DFT results

compound  space group  functional  transport spin polarisation Pt (negative for minority spin) [%]  smallest unscreened plasma frequency for any polarisation direction [eV]  max. eigenvalue of the ωp tensor [eV]  ρ0λ [10⁻¹⁶ Ω m²]  (ρλ)_min (best transport axis) [10⁻¹⁶ Ω m²]  resistivity–mean free path product along the least favorable axis [10⁻¹⁶ Ω m²]
orthorhombic hafnium molybdenum nitride HfMoN₂  Pnma  DFT (r2SCAN)  0.00  2.53  3.80  23.1  16.9  31.8